Cs6Ag3AuI2 (I4mm) was studied in DFT-HSE06 (remark: doubtful: it includes the strain energy of another functional's geometry), where its formation energy referenced to the P4/mmm phases of Cs<sub>3</sub>Au<sub>2</sub>I and Cs<sub>3</sub>Ag<sub>2</sub>I equals 1.825 meV/atom.